DFT results

DFT-HSE06 run on ReAlSi in P4/nmm finished: computed band gap E_g = 1.02 eV
PBE+U run on strontium nickel iridium oxide Sr2NiIrO6 in C2/m, no. 12 finished: magnetization M = 0.00 μB/atom
DFT-r2SCAN run on intermetallic Fe3Co2Ir3 in R-3m, no. 166 finished: computed band gap E_g = 0.00 eV
DFT-r2SCAN run on MgI2O7 in P1, no. 1 finished: computed smallest direct gap = 2.01 eV
DFT-r2SCAN run on intermetallic K2CdSn in P63/mmc, no. 194 finished: incompressibility = 15 GPa
DFT-PBE run on RuCl2F2 in R-3 finished: maximum magnetic moment on an individual atom = 1.03 Bohr magnetons, J_s = 0.00 T, energy gain of the FM state over the most stable alternative spin configuration = -7 meV per magnetic atom
DFT-r2SCAN run on magnesium tin fluoride MgSn2F6 in Pa-3, no. 205 finished: volume per atom = 18.0 Å³ per atom
DFT-r2SCAN run on LaMo2Si2C in P4/mmm finished: incompressibility = 174 GPa
DFT-r2SCAN run on CsTiBr3 in Cmcm finished: magnetization M = 0.00 μB/atom
r²SCAN+U run on NiMn2Cl6 in Pnnm finished: current spin polarization P (maximized over direction) = 0.0 %, maximum altermagnetic splitting ΔE_max = 0.00 eV, mean altermagnetic spin-splitting energy ⟨ΔE⟩ = 0.000 eV
DFT-r2SCAN run on MnOsC2N2 in R-3m, no. 166 finished: formation energy from the elements = 0.20 eV atom⁻¹
DFT-r2SCAN run on ilmenite SnMgO3 finished: crystallographic density D_x = 5.62 g/cc, E_compound − E_competing phases = 9 meV atom⁻¹, cohesion energy = 5.01 eV atom⁻¹
r²SCAN+rVV10 run on rubidium copper tantalum sulfide Rb2CuTaS4 in Fddd, no. 70 finished: crystallographic density D_x = 4.13 g/cc, E_compound − E_competing phases = 6 meV atom⁻¹, cohesion energy = 4.57 eV atom⁻¹
DFT-HSE06 run on Ho3SbS6 in R3, no. 146 (remark: 4f levels left out) finished: computed smallest direct gap = 2.71 eV
r²SCAN+U run on MnSbO2F4 in P1 finished: crystallographic density D_x = 4.65 g/cc, E_compound − E_competing phases = 65 meV atom⁻¹
r²SCANh run on magnesium cadmium oxide Mg3Cd2O5 in C2/m, no. 12 finished: volume per atom = 10.9 Å³ per atom